* Ga₂S₅ (gallium sulfide) (#12): HSE06+D3(BJ) enthalpy of formation -0.53 eV/atom
* Al2RuCu (Fm-3m): PET-OMat-S (machine-learned potential) Hill-averaged shear modulus GH 47.98 GPa, Hill Young's modulus EH 130.8 GPa, C11 177.8 GPa, C12 149.1 GPa, C44 101.1 GPa, Poisson's ratio (Voigt–Reuss–Hill average) 0.363
* ordered InP₀.₅As₀.₅ (#156): HSE06 hybrid DFT (remark: without LO-TO splitting) highest phonon wavenumber at q = 0 (without LO–TO splitting) 333 cm⁻¹
* TlMnF₆ (thallium manganese fluoride) (#148): PET-OMat-S (machine-learned potential) lowest zone-center optical phonon frequency (negative if imaginary) -631.4 cm⁻¹
* Ta-Nb-W-Ru compound Ta₂NbWRu₂ (#65), [001] axis strained uniaxially by +1.5%: DFT (PBEsol) mean density of states in a window of roughly ±0.2 eV centred on EF 0.674 states/eV per atom, total energy per atom referenced to zero strain 2.406 meV per atom, applied uniaxial stress (σ > 0 for tension) 3.313 GPa
* tin telluride (#62), pressure: 2 GPa: r2SCAN+rVV10 unit cell dimension a 12.00 angstrom, b-axis lattice constant 4.375 angstrom, lattice constant c 4.593 angstrom, density ρ 6.785 g/cm³, ⟨dNN⟩ 2.930 angstrom, smallest first-neighbour distance of tin 2.930 angstrom [measured: SnTe (Fm-3m) at ambient pressure: density = 6.5 g/cm³]
* S₂SeTe₂Zn₅ (#8): DD-r2SCANH+SOC calculated Eg (direct) 2.243 eV
* fcc Ir (Fm-3m), -2.25% uniaxial strain along [111]: DFT-LDA ab-plane ρ × λ 3.569 10⁻¹⁶ Ω m², c-axis resistivity scaling figure of merit (ρ0λ) 3.786 10⁻¹⁶ Ω m², total energy per atom referenced to zero strain 15.78 meV per atom, applied uniaxial stress (σ > 0 for tension) -16.25 GPa
* Ba-Ca-Au-Ag compound BaCaAu₂Ag₂ (#164), pressure: 8 GPa: DFT (PBEsol) (remark: without LO-TO splitting) highest phonon wavenumber at q = 0 (without LO–TO splitting) 208 cm⁻¹
* CuSiP2 (I-42d): DFT (PBEsol) V/N 17.5 Å³ per atom
* ordered Sn₀.₅Si₀.₅O₂ (#88): r2SCAN meta-GGA V/N 9.7 Å³ per atom
* TiWInC (titanium tungsten indium carbide) (#187): vdW-DF3-opt2 enthalpy of formation -0.37 eV/atom